Calculated properties

Compound, Space group, Case, Functional, Remark, Result
a shorted capacitor of tetragonal (P4mm) PbTiO3 (001) between Ir-ended IrAl(001) electrodes, -, "16 cation planes thick, ending in TiO2 below and PbO above, CsCl-type IrAl strained to fit the film, abrupt single-domain model, at the top electrode", spin-polarized r2SCAN+rVV10 on geometries relaxed without spin, "the same calculation in r2SCAN+rVV10 missed its lab check; the electrode is strained by up to 8.3%; carriers spilled into the film in r2SCAN+rVV10, so barriers and fields reflect a pinned band edge, not the interface; includes any change in the interface's bonding", change in electron barrier height on polarisation reversal (pointing away from the electrode minus towards it) -0.11 eV
amorphous Zr2Al2O7, -, "reaction Zr-O + NH3 → Zr-NH2 + H-O of one molecule with one Zr-O bond, mean over 3 typical bonds", r2SCAN on r2SCAN+rVV10 geometries, "barely checked against measurements; a learned potential made the glass; probably about 0.2 eV too low, to judge by coupled cluster on molecules; the search is unsure in glasses with a metal; at some sites the attacked bond doesn't fully break; at some sites it includes a lasting rearrangement of the glass", ΔE‡ (relative to the separated gas molecule and glass) 3.83 eV
bare molybdenum (110) substrate, -, "band of the antisymmetric N-C stretch of CH bonded to two C and N (mixed with the rock of CH3 bonded to C; C-C stretch of CH3 bonded to C; one mode per cell) at the reacting site after the step SiH3(NiPr2) → SiH3* + NiPr2*, cell area 1.1 nm²", rev-vdW-DF2, such values missed their lab check in r2SCAN+rVV10; the product may have lower forms, harmonic normal-mode frequency 926 cm^-1
amorphous oxide with a metal composition of In:Ga:Zn = 1:1:2, -, "O atom (bonded to 2 Ga and 1 Zn; 3.51 Å from the defect) at an O vacancy (charge +2; the missing O was bonded to 1 Ga and 2 Zn; nearest metals Zn at 2.4 Å, Zn at 2.5 Å, Ga at 3.0 Å, Zn at 3.1 Å and Ga at 3.3 Å)", LAK on r2SCAN geometries, such values missed their lab check; a learned potential made the glass, ¹⁷O quadrupolar coupling constant C_Q 4.10 MHz
amorphous oxide with a metal composition of In:Ga:Zn = 3:1:1, -, "O atom (bonded to 4 In; 3.05 Å from the defect) at interstitial H (charge +1; as a hydroxyl; nearest metals In at 2.6 Å, In at 2.6 Å, In at 2.6 Å, Ga at 2.7 Å and In at 2.8 Å)", HSE06 on r2SCAN geometries, such values missed their lab check; a learned potential made the glass; includes a lasting rearrangement of the glass, ¹⁷O quadrupolar coupling constant C_Q 1.99 MHz
amorphous oxide with a metal composition of In:Ga:Zn = 2:1:1, -, "In atom (bonded to 6 O; 3.38 Å from the defect) at an O vacancy (charge +2; the missing O was bonded to 2 In and 1 Ga; nearest metals In at 2.0 Å, In at 2.3 Å, Ga at 2.5 Å, In at 3.1 Å and In at 3.4 Å)", LAK on r2SCAN geometries, "such values missed their lab check, which had only other elements; a learned potential made the glass; includes a lasting rearrangement of the glass", nuclear quadrupole interaction constant C_Q(¹¹⁵In) 173 MHz
bixbyite In2O3, "Ia-3, #206", "N_O–Va_O center, N↑ − N↓ equivalent to 0 μB at q = +3 and 1 μB at q = +2, higher-lying local minimum at q = +2", HSE06, one charge is never the lowest (negative U); the pair isn't bound at some charges; depends on the cell's size, triple donor level (+3/+2) above Ev 2.38 eV; triple donor level (+3/+2) below Ec 0.22 eV
"transfer of one chlorine atom from CoCl2* to the surface, leaving CoCl*, on CoSi(100) (Co/Si-terminated, 6.8 preadsorbed CH3/nm²)", -, surface cell area 1.17 nm², harmonic transition-state theory on RPBE//rev-vdW-DF2, "the barrier may be too high, as the path starts above the reactants' lowest state; the layer rearranges into a higher form than its reference, and a lower one may exist", "log₁₀ of the reaction probability per gas-surface collision at 300 °C, without blocking by the layer -2.3"
complex of one sulfur vacancy and 2 hydrogen atoms near the interface of amorphous HfO2 on single-layer WS2, -, d = 1.5 Å from interface 1 into ML WS2, HSE06+D3(BJ), one site in one model; its depth differs with its charge; this method missed its lab check, "183W isotropic hyperfine interaction at the main spin-bearing atom, charge state 0 -14.7 MHz"
bare monoclinic ZrO2(-111), -, "Si atom (in Cl2Si; bonded to 2 Cl, and to 2 O of the surface) of the adsorbed product of the step SiCl3* → SiCl2* + Cl* (earlier: Si2Cl6 dissociates at its bond to SiCl3; SiCl3 = trichlorosilyl), coverage 0.75 per nm²", r2SCAN ΔSCF on r2SCAN+rVV10 geometries, not checked against measurements; the product may have lower forms, "Si 2p3/2 binding energy shift relative to Si bonded to 3 Cl and Si in gas-phase Si2Cl6 -1.94 eV; Si 2p3/2 chemical shift in the initial-state approximation, referenced to silicon bonded to 3 Cl and one Si in the free Si2Cl6 molecule -1.26 eV; final-state contribution to the Si 2p3/2 core-level shift relative to Si bonded to 3 Cl and Si in gas-phase Si2Cl6 -0.68 eV"
bare Al(111), -, "Cl atom (bonded to W) of intact adsorbed WCl5, coverage 0.91 per nm²", RPBE ΔSCF on r2SCAN+rVV10 geometries, "not checked against measurements; may be in another magnetic state; a charge-transfer final state, so the main line may lie higher", Cl 2p3/2 binding energy shift relative to Cl bonded to H in gas-phase HCl (work function of the adsorbate-free surface added) -6.14 eV
gas-phase proton-transfer reaction Ta(CH3)Cl4 + HCl → TaCl5 + CH4, -, -, PBE0-D3(BJ)//ωB97X-D3(BJ), the same calculation in ωB97M-V missed its lab check on transition metals' reaction enthalpies, ΔHr(T = 298 K) -131.2 kJ/mol
Co substitutional for Si at the C11b MoSi2 (211) twin boundary, -, 1 solute atom per 0.85 nm², RPBE, not checked against measurements, "solute-induced change in the work of separation per solute atom in the Rice-Wang model, lowest-energy site on either fracture surface (negative = embrittling) 1.02 eV"
reaction Zr(N(CH3)2)3(Cp)* → Zr(cyclo[CCHCHCHCH])(N(CH3)2)3* + H* on Al-terminated D023-ZrAl3(110), -, -, r2SCAN+rVV10//rev-vdW-DF2, this method puts whole depositions too far uphill, ΔE of reaction with adsorbates at infinite separation -0.48 eV
monoclinic HfO2(001) on amorphous SiO2, -, O atom (bonded to 2 Hf at 1.95 to 1.97 Å with an angle of 112°; 4.5 Å from the defect's centre; 0.3 Å into the monoclinic HfO2 from the interface) at interstitial H (charge -1; 4.1 Å into the amorphous SiO2 from the interface) in a stack, r2SCAN ΔSCF on HSE06 geometries, atoms' shifts narrowly missed their lab check; one small model of the interface, O 1s core-level shift relative to the same atom in the defect-free structure -2.45 eV
ferroelectric orthorhombic HfO2, -, "Al_Hf–N_O center, charge +3, spin 1/2, on the O site with 3 Hf at a mean 2.10 Å, about C1 symmetry, nucleus: Hf with 7 O at 2.08 to 2.28 Å, 3.01 Å from the atom with the most spin", DD-PBE0 on HSE06 geometries, the electron may be partly the host's own; the isotropic part lacks core polarization, A_iso(¹⁷⁷Hf) 6.15 MHz; axial part (A∥ − A_iso)/2 of the ¹⁷⁷Hf hyperfine tensor 0.93 MHz